compound, space group, theory, shear modulus [GPa], Young's modulus [GPa]
Mn6CoRu, "P4/mmm, No. 123", r2SCAN, 73, 180